Calculated properties

- Rb2HgBrCl3 (space group Immm): r²SCAN+rVV10 number of electrons in occupied 3p states per Cl atom 5.7, occupied Cl 3p band centre relative to the VBM -1.87 eV
- BiFe2SnO6 (space group P1): r²SCAN+U number of electrons in occupied 5s states per Sn atom 0.7, occupied Sn 5s band centre relative to the VBM -7.63 eV, number of electrons in occupied 5p states per Sn atom 0.9, occupied Sn 5p band centre relative to the VBM -5.21 eV, number of electrons in occupied 2p states per O atom 5.1, occupied O 2p band centre relative to the VBM -3.89 eV
- Nb3Mo5 (space group Imm2): r2SCAN meta-GGA number of electrons in occupied 4d states per Nb atom 4.2, Nb 4d-band center vs. EF (occupied states) -2.24 eV, number of electrons in occupied 4d states per Mo atom 5.2, Mo 4d-band center vs. EF (occupied states) -2.34 eV
- YbNi2Zn3 (space group P6/mmm): r2SCAN meta-GGA number of electrons in occupied 3d states per Zn atom 10, Zn 3d-band center vs. EF (occupied states) -7.54 eV
- LaTi2Pt2 (space group I4/mmm): r2SCAN meta-GGA number of electrons in occupied 5d states per La atom 2.3, La 5d-band center vs. EF (occupied states) -2.13 eV, number of electrons in occupied 4f states per La atom 0.1, La 4f-band center vs. EF (occupied states) -1.97 eV, number of electrons in occupied 3d states per Ti atom 2.8, Ti 3d-band center vs. EF (occupied states) -2.20 eV
- Zn2GaAl9 (space group P4/mmm): r2SCAN meta-GGA number of electrons in occupied 3d states per Zn atom 9.9, Zn 3d-band center vs. EF (occupied states) -7.95 eV, number of electrons in occupied 4s states per Ga atom 1.1, Ga 4s-band center vs. EF (occupied states) -5.89 eV, number of electrons in occupied 4p states per Ga atom 2.2, Ga 4p-band center vs. EF (occupied states) -4.41 eV
- Mn2ZrAl (space group Fm-3m): r2SCAN meta-GGA number of electrons in occupied 3d states per Mn atom 5.7, Mn 3d-band center vs. EF (occupied states) -2.46 eV, number of electrons in occupied 4d states per Zr atom 3.4, Zr 4d-band center vs. EF (occupied states) -1.91 eV, number of electrons in occupied 3p states per Al atom 2.7, Al 3p-band center vs. EF (occupied states) -2.74 eV
- UScPt6 (space group P4/mmm): r2SCAN meta-GGA number of electrons in occupied 5d states per Pt atom 8.9, Pt 5d-band center vs. EF (occupied states) -3.48 eV
- KMgScCl6 (space group P-31c): r²SCAN+rVV10 number of electrons in occupied 3p states per K atom 6.0, occupied K 3p band centre relative to the VBM -10.79 eV, number of electrons in occupied 3d states per Sc atom 1.5, number of electrons in occupied 3p states per Cl atom 5.6, occupied Cl 3p band centre relative to the VBM -1.15 eV
- ScZr2Ni4Ge4 (space group Immm): r2SCAN meta-GGA number of electrons in occupied 3d states per Sc atom 2.0, Sc 3d-band center vs. EF (occupied states) -2.14 eV, number of electrons in occupied 4d states per Zr atom 3.1, Zr 4d-band center vs. EF (occupied states) -2.73 eV, number of electrons in occupied 3d states per Ni atom 8.9, Ni 3d-band center vs. EF (occupied states) -2.19 eV
- Rb4GeO4 (space group P21/c): r2SCAN meta-GGA number of electrons in occupied 4p states per Rb atom 6.0, occupied Rb 4p band centre relative to the VBM -10.02 eV, number of electrons in occupied 4s states per Ge atom 0.6, occupied Ge 4s band centre relative to the VBM -5.52 eV, number of electrons in occupied 4p states per Ge atom 1.0, occupied Ge 4p band centre relative to the VBM -2.67 eV
- PdCuAuIn (space group F-43m): r2SCAN meta-GGA number of electrons in occupied 5s states per In atom 1.2, In 5s-band center vs. EF (occupied states) -6.45 eV, number of electrons in occupied 5p states per In atom 2.4, In 5p-band center vs. EF (occupied states) -3.73 eV
- K2AgSnBr6 (space group I4/m): r²SCAN+rVV10 number of electrons in occupied 3p states per K atom 6.0, K 3p-band center vs. EF (occupied states) -13.99 eV, number of electrons in occupied 4d states per Ag atom 9.8, Ag 4d-band center vs. EF (occupied states) -3.62 eV, number of electrons in occupied 5s states per Sn atom 1.6, Sn 5s-band center vs. EF (occupied states) -6.42 eV
- Ca2NiRh (space group R3m): r²SCAN+rVV10 number of electrons in occupied 3d states per Ni atom 8.9, Ni 3d-band center vs. EF (occupied states) -1.65 eV, number of electrons in occupied 4d states per Rh atom 8.8, Rh 4d-band center vs. EF (occupied states) -2.22 eV
- Zr2V3Fe (space group R-3m): r2SCAN meta-GGA number of electrons in occupied 4d states per Zr atom 3.2, Zr 4d-band center vs. EF (occupied states) -1.53 eV, number of electrons in occupied 3d states per V atom 3.9, V 3d-band center vs. EF (occupied states) -1.42 eV, number of electrons in occupied 3d states per Fe atom 6.8, Fe 3d-band center vs. EF (occupied states) -2.28 eV
- Y2Ga2Al (space group C2/m): r2SCAN meta-GGA number of electrons in occupied 4d states per Y atom 2.1, Y 4d-band center vs. EF (occupied states) -1.93 eV, number of electrons in occupied 4s states per Ga atom 1.1, Ga 4s-band center vs. EF (occupied states) -6.69 eV, number of electrons in occupied 4p states per Ga atom 2.4, Ga 4p-band center vs. EF (occupied states) -2.50 eV